thermal ALD of iridium on Ir(111) with IrCl3 as the precursor, followed by O2 and then NH3, doses: 10 Pa for 2 s then 100 Pa for 10 s then 100 Pa for 10 s, with 5 s purges by a mean-field microkinetic model on optB88-vdW//rev-vdW-DF2 (worse than guessing on published processes) (remark: this model missed its lab check; no growth of Ir; that may be false, as this functional puts deposition too far uphill) → net Ir gain per ALD cycle at a substrate temperature of 200 °C 0.057 atoms/nm²